First-principles data

Q: What does r2SCAN+rVV10 give for C2/c YNbO4(22-1) on P-3m1 SrMg2As2(0001)?
A: The work of separation is 0.934 J/m², the shortest distance across is 1.89 Å and the interface dipole is 0.180 eV.

Q: What does r2SCAN+rVV10 with HSE06 band edges give for orthorhombic RbO(011) on tetragonal scandium vanadate (101)?
A: The valence offset (film less substrate) is 2.53 eV and the conduction offset (film less substrate) is 1.89 eV.

Q: What does DFT-r2SCAN give for Sr3ZnNb2O9 (space group P-3m1)?
A: The shear modulus is 67 GPa and the Young's modulus is 175 GPa.

Task: estimate the r2SCAN+rVV10 with HSE06 band edges result for orthorhombic calcium stannate (010) on cubic silicon(100), lattice match 3.
Answer: valence offset (film less substrate) -3.22 eV and conduction offset (film less substrate) -0.123 eV

Q: What does r2SCAN+rVV10 give for a tetragonal diiron boride (001)/t-ZrO2(001) stack?
A: The shortest distance across is 1.41 Å and the interface dipole is 0.910 eV.

Task: estimate the r2SCAN+rVV10 result for a trigonal CaMg2Bi2(0001)/cubic zinc telluride (111)A stack, lattice match 3.
Answer: work of separation 0.655 J/m², shortest distance across 2.70 Å and interface dipole -0.697 eV

Task: estimate the r2SCAN+rVV10 with HSE06 band edges result for hafnium oxide (001) (tetragonal zirconia type) with a CuPd(110) overlayer.
Answer: electron barrier 2.07 eV

Q: What does r2SCAN+rVV10 give for 1L-Bi2Se3 contacted by Ta2Se?
A: The unrelaxed work of separation is 0.323 J/m², the spacing is 3.24 Å, the work function of the contact is 3.86 eV and the change of vacuum level on adding the sheet is 0.790 eV.